Simulation summary

r2SCAN run on amorphous Al59Y28Zr13 oxide (remark: a learned potential made the glass) finished: static dielectric constant = 13.0